Crystal; Case; Method; Remark; Result
α-quartz SiO2(0001) surface at a geminal hydroxyl coverage of 9.7 nm⁻²; "O atom (in a molecule with no bond to the surface; bonded to H and C; donating an H bond to O) of intact adsorbed acetic acid, adsorbate coverage of 0.70 per nm²"; r2SCAN ΔSCF on r2SCAN+rVV10 geometries; not checked against measurements; "BE(O 1s) − BE(O 1s of O bonded to H and C in gaseous AcOH) -0.27 eV; initial-state contribution to the O 1s core-level shift relative to O bonded to H and C in gaseous AcOH 0.82 eV; final-state (screening) part of the O 1s shift relative to O bonded to H and C in gaseous AcOH -1.09 eV"
zircon-type HfSiO4; substitutional La on the Hf site adjacent to substitutional P on the Si site, charge -2, atom: O with 1 P at 1.57 Å, 1 Hf at 2.22 Å and 1 La at 2.34 Å, 1.5 Å from the defect; PBEsol ΔSCF on r2SCAN geometries; such values missed their lab check; O 1s core-level shift relative to the perfect crystal -0.56 eV
Al2O3-covered 4H-SiC(0001); "O atom (bonded to 4 Al at 1.87 to 2.20 Å; 4.7 Å from the defect's centre; 4.0 Å into the amorphous Al2O3 from the interface at the C face (000-1) of 4H-SiC) at an O vacancy (charge +2; 1.8 Å into the amorphous Al2O3 from the interface at the C face (000-1) of 4H-SiC) in a stack"; PBEsol ΔSCF on HSE06 geometries; "atoms' shifts narrowly missed their lab check; one small model of the interface; includes a wider rearrangement of the stack; atoms move off their sites"; "O 1s CLS vs. the same atom with the defect absent 1.70 eV; ΔEB^initial(O 1s) vs. the same atom without the defect 1.82 eV; O 1s ΔBE, final-state part (with defect minus without, same atom) -0.12 eV"
SiO2 on (001)-oriented Si; "O atom (bonded to 2 Si at 1.61 to 1.62 Å with an angle of 136°; 3.6 Å from the defect's centre; 0.3 Å into the Si from the interface) at B on Si's site with added H (charge 0; 3.5 Å into the Si from the interface) in a stack"; HSE06 ΔSCF; "atoms' shifts narrowly missed their lab check; one small model of the interface; includes this model's interface dipole"; EB − ⟨EB⟩ for O 1s (average taken inside the amorphous SiO2 without the defect) -0.88 eV
a-HfO2 on a-InGaZnO4; "O atom (bonded to 3 Hf at 2.00 to 2.21 Å; 1.8 Å from the defect's centre; 1.8 Å into the amorphous HfO2 from the interface) at an O vacancy (charge +2; 1.8 Å into the amorphous HfO2 from the interface) in a stack"; PBEsol ΔSCF on HSE06 geometries; "atoms' shifts narrowly missed their lab check; one small model of the interface"; "O 1s CLS vs. the same atom with the defect absent 0.89 eV; ΔEB^initial(O 1s) vs. the same atom without the defect 0.90 eV; O 1s ΔBE, final-state part (with defect minus without, same atom) -0.01 eV"
a-Si2N2O whose surface holds 1.7 NH2, 3.4 OH and 3.4 NH per nm²; "O atom (bonded to C, and to Si of the surface; accepting an H bond from O) of intact adsorbed acetone, adsorbate coverage of 0.85 per nm²"; PBEsol ΔSCF on r2SCAN+rVV10 geometries; "not checked against measurements; one small patch, and a learned potential made the glass; the surface is metastable, as it has a lower form"; core-level O 1s binding-energy shift (relative to O bonded to C in gaseous acetone) -0.96 eV
amorphous ternary oxide containing indium and zinc in a mole ratio of 2 to 1; "O atom (of a hydroxyl; neighbours In at 2.13 Å (which has 5 O), Zn at 2.25 Å (4 O), In at 2.28 Å (6 O); H at 1.018 Å; 1.02 Å from the defect) at interstitial H (charge +1; as a hydroxyl; nearest metals In at 2.5 Å, In at 2.6 Å, Zn at 2.7 Å, In at 2.8 Å and Zn at 2.9 Å)"; r2SCAN ΔSCF; "a learned potential made the glass; without the cell's charged background, about 0.2 eV higher per unit of positive charge"; O 1s core-level binding energy shift relative to the O average in the defect-free film 1.41 eV
amorphous ternary oxide containing indium and zinc in a mole ratio of 1 to 5; "O atom (of a hydroxyl; neighbours Zn at 2.01 Å (which has 4 O), Zn at 2.10 Å (4 O), In at 2.15 Å (5 O); H at 0.997 Å; 1.0 Å from the defect) at interstitial H (charge +1; as a hydroxyl; nearest metals Zn at 2.4 Å, Zn at 2.4 Å, Zn at 2.5 Å, Zn at 2.6 Å and Zn at 2.7 Å)"; HSE06 ΔSCF on r2SCAN geometries; "a learned potential made the glass; includes a lasting rearrangement of the glass; without the cell's charged background, about 0.2 eV higher per unit of positive charge"; O 1s core-level binding energy shift relative to the O average in the defect-free film 1.69 eV
amorphous ternary oxide containing gallium and zinc in a mole ratio of 5 to 1; "O atom (neighbours Ga at 1.86 Å (which has 4 O), Ga at 1.90 Å (5 O), Ga at 2.13 Å (5 O), Zn at 2.15 Å (3 O); 3.45 Å from the defect) at an O vacancy (charge 0; the missing O was bonded to 2 Ga and 1 Zn; nearest metals Zn at 1.6 Å, Ga at 1.7 Å, Ga at 1.7 Å, Ga at 3.2 Å and Ga at 3.7 Å)"; r2SCAN ΔSCF; "not checked against measurements; a learned potential made the glass"; O 1s core-level binding energy shift relative to the O average in the defect-free film -0.27 eV
amorphous HfO2 on monolayer MoS2; "O atom (bonded to 3 Hf at 2.15 to 2.31 Å; 0.0 Å from the defect's centre; 2.0 Å into the amorphous HfO2 from the interface) at an O dangling bond (backed by three Hf) (charge -1; 2.0 Å into the amorphous HfO2 from the interface) in a stack"; PBEsol ΔSCF on HSE06+D3(BJ) geometries; "atoms' shifts narrowly missed their lab check; one small model of the interface"; "EB − ⟨EB⟩ for O 1s (average taken inside the amorphous HfO2 without the defect) -0.68 eV; O 1s initial-state shift with respect to the average binding energy in the interior of the amorphous HfO2 without the defect -0.44 eV; final-state relaxation component of the oxygen 1s photoemission shift from the average line inside the amorphous HfO2 before the defect is introduced -0.24 eV"
HfO2 on Si(001); "O atom (bonded to 1 Si at 1.64 Å and 2 Hf at 2.26 to 2.39 Å; 3.0 Å from the defect's centre; 1.4 Å into the amorphous HfO2 from the interface) at an O vacancy with added F (charge +1; 0.5 Å into the amorphous HfO2 from the interface) in a stack"; HSE06 ΔSCF; "atoms' shifts narrowly missed their lab check; one small model of the interface"; O 1s CLS vs. the same atom with the defect absent 0.36 eV
amorphous In-Ga-Zn oxide (In:Ga:Zn = 2:3:1); "O atom (of a hydroxyl; neighbours Zn at 1.94 Å (which has 5 O), In at 2.05 Å (6 O), In at 2.52 Å (6 O); H at 1.004 Å; 1.0 Å from the defect) at interstitial H (charge -1; as a hydroxyl; nearest metals Ga at 2.3 Å, Zn at 2.5 Å, In at 2.6 Å, Ga at 3.1 Å and In at 3.1 Å)"; r2SCAN ΔSCF; "a learned potential made the glass; metals trap two of the electrons, and in HSE06 such forms are almost never as stable as charge +1; includes a lasting rearrangement of the glass; without the cell's charged background, about 0.2 eV higher per unit of positive charge"; O 1s core-level binding energy shift relative to the O average in the defect-free film 1.09 eV
Al2SiO5 layer on the (0001) surface of GaN; "O atom (bonded to 1 Si at 1.66 Å and 1 Al at 1.70 Å with an angle of 148°; 3.3 Å from the defect's centre; 1.2 Å into the amorphous Al2SiO5 from the interface at the N face (000-1) of GaN) at an N dangling bond (backed by three Ga) with O in place of the N (charge 0; 1.2 Å into the GaN from the interface at the N face (000-1) of GaN) in a stack"; PBEsol ΔSCF on HSE06 geometries; "atoms' shifts narrowly missed their lab check; one small model of the interface"; "O 1s CLS vs. the same atom with the defect absent -0.08 eV; ΔEB^initial(O 1s) vs. the same atom without the defect -0.12 eV; O 1s ΔBE, final-state part (with defect minus without, same atom) 0.04 eV"
SiO2 on (110)-oriented Si0.75Ge0.25 strained to match the silicon lattice; "O atom (bonded to 2 Si at 1.62 Å with an angle of 141°; 2.0 Å from the defect's centre; 1.8 Å into the amorphous SiO2 from the interface) at a Si dangling bond (backed by two O and one Si) with added F (charge 0; 1.7 Å into the amorphous SiO2 from the interface) in a stack"; HSE06 ΔSCF; "atoms' shifts narrowly missed their lab check; one small model of the interface"; EB − ⟨EB⟩ for O 1s (average taken inside the amorphous SiO2 without the defect) -0.42 eV
pristine α-Al2O3(0001); "O atom (in Cl2OW; bonded to W) of reacted WOCl4 (split into Cl2OW (on Al and O) and 2 × Cl (on Al)), adsorbate coverage of 0.73 per nm²"; r2SCAN ΔSCF on r2SCAN+rVV10 geometries; "not checked against measurements; other products may be lower; less sure, as electrons probably drifted into a level that the hole pulls down"; "O 1s core-electron binding energy shift (ΔCEBE) relative to O bound to W in an isolated WOCl4 molecule -2.14 eV; screening contribution to the O 1s binding energy shift with respect to O bound to W in gaseous WOCl4 -0.90 eV"
amorphous Al2O3 on single-layer MoS2; "O atom (bonded to 2 Al at 1.73 to 1.76 Å with an angle of 116°; 3.5 Å from the defect's centre; 1.7 Å into the amorphous Al2O3 from the interface) at an O dangling bond (backed by two Al) (charge +1; 0.1 Å into the amorphous Al2O3 from the interface) in a stack"; HSE06 ΔSCF on HSE06+D3(BJ) geometries; "atoms' shifts narrowly missed their lab check; one small model of the interface; includes a wider rearrangement of the stack; atoms move off their sites; the defect has rebonded away from its first site"; EB − ⟨EB⟩ for O 1s (average taken inside the amorphous Al2O3 without the defect) -1.13 eV
amorphous phase of In-Ga-Zn-O with 1:2:1 cation stoichiometry; "O atom (neighbours Ga at 1.86 Å (which has 4 O), Zn at 1.96 Å (4 O), Ga at 2.02 Å (5 O), In at 2.46 Å (5 O); 2.75 Å from the defect) at an O vacancy holding one H (charge -1; as H on metal; the missing O was bonded to 1 In and 2 Ga; nearest metals Ga at 1.9 Å, In at 2.0 Å, Ga at 2.5 Å, Zn at 2.7 Å and In at 3.1 Å)"; r2SCAN ΔSCF; "not checked against measurements; a learned potential made the glass; metals trap two of the electrons, and in HSE06 such forms are almost never as stable as charge +1; includes a lasting rearrangement of the glass; without the cell's charged background, about 0.2 eV higher per unit of positive charge"; O 1s core-level binding energy shift relative to the O average in the defect-free film 0.08 eV
bare zinc-blende ZnS(110); "O atom (bonded to C, and to Zn of the surface; accepting an H bond from O) of intact adsorbed acetylacetone (enol), adsorbate coverage of 0.82 per nm²"; PBEsol ΔSCF on r2SCAN+rVV10 geometries; "not checked against measurements; less sure, as electrons probably drifted into a level that the hole pulls down"; O 1s binding energy minus that of O bonded to C in gaseous acetylacetone 0.41 eV
Al2O3/As-terminated In0.5Ga0.5As(001); "O atom (bonded to 3 Al at 1.76 to 1.87 Å; 3.2 Å from the defect's centre; 5.0 Å into the amorphous Al2O3 from the interface) at an O vacancy (charge 0; 2.8 Å into the amorphous Al2O3 from the interface) in a stack"; HSE06 ΔSCF; "atoms' shifts narrowly missed their lab check; one small model of the interface; the alloy is an ordered stand-in; not converged with the cell's size"; O 1s CLS vs. the same atom with the defect absent -0.66 eV
amorphous phase of In-Ga-Zn-O with 4:1:1 cation stoichiometry; "O atom (neighbours In at 2.10 Å (which has 4 O), In at 2.11 Å (5 O), In at 2.11 Å (5 O); 2.68 Å from the defect) at an O vacancy holding one H (charge -1; as H on metal; the missing O was bonded to 4 In; nearest metals In at 1.8 Å, In at 2.1 Å, In at 2.5 Å, In at 2.5 Å and Ga at 3.4 Å)"; LAK ΔSCF on r2SCAN geometries; "not checked against measurements; a learned potential made the glass; it may ionize in a larger cell; metals trap two of the electrons, and in HSE06 such forms are almost never as stable as charge +1; without the cell's charged background, about 0.2 eV higher per unit of positive charge"; O 1s core-level binding energy shift relative to the O average in the defect-free film -0.39 eV
amorphous Ga-Zn oxide (Ga:Zn = 2:1); "O atom (neighbours Ga at 1.83 Å (which has 4 O), Ga at 1.88 Å (4 O), Ga at 1.94 Å (3 O); 3.88 Å from the defect) at an O vacancy holding one H (charge -1; as H on metal; the missing O was bonded to 2 Ga and 2 Zn; nearest metals Ga at 1.6 Å, Ga at 2.1 Å, Zn at 2.4 Å, Zn at 3.3 Å and Zn at 3.4 Å)"; LAK ΔSCF on r2SCAN geometries; "not checked against measurements; a learned potential made the glass; metals trap two of the electrons; includes a lasting rearrangement of the glass; without the cell's charged background, about 0.2 eV higher per unit of positive charge"; O 1s core-level binding energy shift relative to the O average in the defect-free film -0.17 eV
a-ZrO2 on a-Al2O3; "O atom (bonded to 3 Al at 1.81 to 1.83 Å; 2.4 Å from the defect's centre; 3.9 Å into the amorphous Al2O3 from the other interface) at an O vacancy (charge 0; 5.2 Å into the amorphous Al2O3 from the interface) in a stack"; HSE06 ΔSCF; "atoms' shifts narrowly missed their lab check; one small model of the interface"; O 1s CLS vs. the same atom with the defect absent 0.23 eV
amorphous ternary oxide containing indium and gallium in a mole ratio of 3 to 1; O atom (neighbours In at 2.07 Å (which has 5 O), In at 2.13 Å (6 O), In at 2.14 Å (5 O)), quenched sample no. 8, free of defects; LAK ΔSCF on r2SCAN geometries; "not checked against measurements; a learned potential made the glass"; O 1s core-level binding energy shift relative to the O average in the defect-free film -0.22 eV
amorphous HfO2 on amorphous InGaZn4O7; "O atom (bonded to 1 Zn at 1.97 Å and 2 Hf at 2.00 to 2.18 Å; 3.5 Å from the defect's centre; 1.2 Å into the amorphous HfO2 from the interface) at an O vacancy (charge 0; 2.0 Å into the amorphous InGaZn4O7 from the interface) in a stack"; r2SCAN ΔSCF on HSE06 geometries; "atoms' shifts narrowly missed their lab check; one small model of the interface; includes a wider rearrangement of the stack; atoms move off their sites"; O 1s CLS vs. the same atom with the defect absent 0.78 eV
amorphous ternary oxide containing indium and zinc in a mole ratio of 5 to 1; "O atom (neighbours Zn at 1.97 Å (which has 4 O), In at 2.23 Å (5 O), In at 2.27 Å (5 O), In at 2.33 Å (6 O); 2.8 Å from the defect) at interstitial H (charge -1; as H on metal; nearest metals In at 1.7 Å, In at 1.8 Å, In at 2.7 Å, Zn at 3.4 Å and Zn at 3.6 Å)"; LAK ΔSCF on r2SCAN geometries; "not checked against measurements; a learned potential made the glass; usually not the lowest form at this charge; without the cell's charged background, about 0.2 eV higher per unit of positive charge"; O 1s core-level binding energy shift relative to the O average in the defect-free film -0.43 eV
amorphous In-Ga-Zn oxide (In:Ga:Zn = 2:1:1); "O atom (of a hydroxyl; neighbours Zn at 2.00 Å (which has 4 O), In at 2.26 Å (5 O), In at 2.40 Å (5 O); H at 0.983 Å; 0.98 Å from the defect) at interstitial H (charge +1; as a hydroxyl; nearest metals Zn at 2.6 Å, In at 2.7 Å, In at 3.0 Å, In at 3.0 Å and In at 3.0 Å)"; r2SCAN ΔSCF; "a learned potential made the glass; includes a lasting rearrangement of the glass; without the cell's charged background, about 0.2 eV higher per unit of positive charge"; O 1s core-level binding energy shift relative to the O average in the defect-free film 1.29 eV
bare hexagonal La2O3(0001); "O atom (bonded to H and C, and to La of the surface; donating an H bond to O) of intact adsorbed MeOH, coverage 0.83 per nm²"; PBEsol ΔSCF on r2SCAN+rVV10 geometries; "its lab check passed, but had no case like this; the substrate's O line converged slowly; at best metastable, as a reacted form is lower; a little less sure, as it converged slowly"; oxygen 1s core-electron binding energy shift (ΔCEBE) from the same level in the substrate 3.67 eV
a-HfO2 on a-InGa3Zn2O8; "O atom (bonded to 1 Ga at 1.82 Å and 2 Zn at 1.84 to 1.93 Å; 4.4 Å from the defect's centre; 1.3 Å into the amorphous InGa3Zn2O8 from the interface) at an O vacancy with added N (charge -1; 1.0 Å into the amorphous HfO2 from the interface) in a stack"; PBEsol ΔSCF on HSE06 geometries; "atoms' shifts narrowly missed their lab check; one small model of the interface"; "EB − ⟨EB⟩ for O 1s (average taken inside the amorphous InGa3Zn2O8 without the defect) -0.99 eV; O 1s initial-state shift with respect to the average binding energy in the interior of the amorphous InGa3Zn2O8 without the defect -1.13 eV; final-state relaxation component of the oxygen 1s photoemission shift from the average line inside the amorphous InGa3Zn2O8 before the defect is introduced 0.14 eV"
amorphous phase of In-Ga-Zn-O with 3:2:1 cation stoichiometry; O atom (neighbours Ga at 1.88 Å (which has 5 O), Zn at 1.98 Å (4 O), In at 2.12 Å (6 O), Ga at 2.22 Å (5 O)), quenched sample no. 4, free of defects; HSE06 ΔSCF on r2SCAN geometries; "not checked against measurements; a learned potential made the glass"; O 1s core-level binding energy shift relative to the O average in the defect-free film -0.02 eV
monoclinic HfO2(010) film with Mo(110) top and bottom electrodes and 5.6 × 10¹⁴ cm⁻² of extra oxygen; "O atom (bonded to 1 Hf at 1.97 Å and 2 Mo at 1.98 to 2.08 Å; 3.0 Å from the defect's centre; 1.3 Å outside the electrode's outer plane) at interstitial O (3.8 Å into the monoclinic HfO2(010) from the electrode's outer plane) in a stack"; LAK ΔSCF on r2SCAN geometries; "atoms' shifts narrowly missed their lab check; one small model of the interface; includes a wider rearrangement of the stack; atoms move off their sites; the shift's zero is unsure by a few tenths of an eV"; oxygen 1s core-electron binding energy relative to its average between 3 and 5.5 Å from the metal in defect-free monoclinic HfO2(010) -0.69 eV
Ir(111)-(2×2)-O (θ = 1/4, fcc sites); O atom (bonded to N) of intact adsorbed Co(CO)3(NO), adsorbate coverage of 0.98 per nm²; r2SCAN ΔSCF on r2SCAN+rVV10 geometries; "not checked against measurements; partly dissociated, with a bond stretched by over 18%; at best metastable, as a reacted form is lower"; "O 1s binding energy shift relative to O bonded to N in gas-phase Co(CO)3(NO) (work function of the adsorbate-free surface added) -3.45 eV; O 1s BE shift, initial-state part (adsorbate-free surface WF added, reference: O bonded to N in gas-phase Co(CO)3(NO)) -0.48 eV; O 1s BE shift due to final-state effects, referenced to O bound to N in Co(CO)3(NO) vapor (WF of the adsorbate-free surface added to the BE) -2.97 eV"
hydroxylated (111) surface of bixbyite-type In2O3 with a bridging OH coverage of 3.4 nm⁻²; "O atom (in C5HF6O2; bonded to C, and to In of the surface; accepting an H bond from O; one of 2 alike) of reacted hexafluoroacetylacetone (enol) (split into C5HF6O2 (on In) and H (on O)), adsorbate coverage of 0.56 per nm²"; r2SCAN ΔSCF on r2SCAN+rVV10 geometries; "not checked against measurements; other products may be lower"; "O 1s CLBE shift referenced to the O bonded to C in the free Hhfac molecule -2.49 eV; initial-state part of the O 1s shift (relative to O bonded to C in gaseous Hhfac) -1.11 eV; final-state relaxation contribution to the O 1s core-level shift, referenced to O bonded to C in the free Hhfac molecule -1.38 eV"